Simulation summary

Q: What does r2SCAN give for tetragonal ordered LiMgAs$_{0.5}$P$_{0.5}$ (P$\bar{4}$m2, tetragonal) (1 + 1 superlattice)?
A: The formation energy from the elements is -0.91 eV atom⁻¹.

Q: What does vdW-DF3-opt1 give for orthorhombic Ga$_{2}$SSe$_{2}$ (Imm2, orthorhombic) (remark: doubtful: it includes the strain energy of another functional's geometry)?
A: The formation energy from the elements is -0.61 eV atom⁻¹.

Task: estimate the PBEsol result for monoclinic In$_{2}$AlGa$_{3}$P$_{4}$Sb$_{2}$ (Cm, monoclinic).
Answer: formation energy from the elements -0.17 eV atom⁻¹

Q: What does MS1 give for orthorhombic CsAg$_{2}$I$_{3}$ (Immm, orthorhombic)?
A: The formation energy from the elements is -0.76 eV atom⁻¹.

Task: estimate the r2SCAN result for monoclinic ordered Ta$_{0.5}$Nb$_{0.5}$W (P2/m, monoclinic).
Answer: formation energy from the elements -0.05 eV atom⁻¹

Task: estimate the vdW-DF result for tetragonal Sc$_{6}$IrRu$_{3}$Tl$_{2}$ (I4mm, tetragonal) (remark: doubtful: it includes the strain energy of another functional's geometry).
Answer: formation energy from the elements -0.61 eV atom⁻¹

Q: What does BLYP give for Ag2Pb2Se3 (C2/m) (remark: doubtful: it relaxed to a cell whose proportions differ from the given one's by over 8%)?
A: The formation energy from the elements is -0.37 eV atom⁻¹.

Q: What does PBEsol give for Ta4Zr3TiSi4 (C2/m)?
A: The formation energy from the elements is -0.45 eV atom⁻¹.

Task: estimate the RPA@r²SCAN result for layered LiNbO$_{2}$.
Answer: formation energy from the elements -2.57 eV atom⁻¹

Task: estimate the PET-MAD-S 1.6 (machine-learned potential) result for NaHF (C2/m).
Answer: formation energy from the elements -1.90 eV atom⁻¹

Task: estimate the r²SCAN+D3(BJ)-ATM result for NaAgCdGeSe4 (I-4) (remark: doubtful: it includes the strain energy of another functional's geometry).
Answer: formation energy from the elements -0.61 eV atom⁻¹

Q: What does PET-MAD-S 1.6 (machine-learned potential) give for tetragonal ordered CuIn$_{0.5}$Al$_{0.5}$Se$_{2}$ (I$\bar{4}$, tetragonal)?
A: The formation energy from the elements is -0.65 eV atom⁻¹.

Q: What does MACE-MPA-0+D3(BJ) (machine-learned potential) give for monoclinic CaBiAlO$_{4}$ (C2/m, monoclinic)?
A: The formation energy from the elements is -2.48 eV atom⁻¹.

Task: estimate the LDA result for trigonal Mg$_{3}$Zn$_{3}$Se$_{4}$Te$_{2}$ (P3m1, trigonal) (remark: doubtful: it includes the strain energy of another functional's geometry).
Answer: formation energy from the elements -0.81 eV atom⁻¹

Task: estimate the MACE-MPA-0 (machine-learned potential) result for tetragonal Zr$_{4}$CuZn (P4/mmm, tetragonal).
Answer: formation energy from the elements -0.17 eV atom⁻¹

Q: What does PBEsol give for tetragonal K$_{2}$CdGeO$_{4}$ (I$\bar{4}$, tetragonal)?
A: The formation energy from the elements is -1.63 eV atom⁻¹.

Q: What does r2SCAN give for trigonal CaInVF$_{6}$ (P312, trigonal)?
A: The formation energy from the elements is -3.21 eV atom⁻¹.

Q: What does BEEF-vdW give for trigonal LuSc$_{5}$N$_{6}$ (P$\bar{3}$m1, trigonal)?
A: The formation energy from the elements is -1.86 eV atom⁻¹.

Q: What does PET-OMAD-S (machine-learned potential) give for orthorhombic ordered Cd$_{0.5}$Zn$_{0.5}$S$_{0.75}$Se$_{0.25}$ (Cmm2, orthorhombic)?
A: The formation energy from the elements is -0.68 eV atom⁻¹.

Task: estimate the PBEsol result for Ba2AsCl (P4/mmm).
Answer: formation energy from the elements -1.67 eV atom⁻¹

Task: estimate the SCAN+rVV10 result for orthorhombic ordered Ba$_{0.25}$Sr$_{0.25}$Ca$_{0.5}$O (Cmmm, orthorhombic).
Answer: formation energy from the elements -3.03 eV atom⁻¹

Task: estimate the HSE06 result for MgHgZn2Te4 (I-4).
Answer: formation energy from the elements -0.62 eV atom⁻¹

Task: estimate the SCAN+rVV10 result for rhombohedral Y$_{2}$SnSe (R$\bar{3}$m, rhombohedral) (remark: doubtful: it includes the strain energy of another functional's geometry).
Answer: formation energy from the elements -1.47 eV atom⁻¹

Q: What does PBEsol give for trigonal HfW$_{2}$AlN$_{4}$ (P3m1, trigonal)?
A: The formation energy from the elements is -0.69 eV atom⁻¹.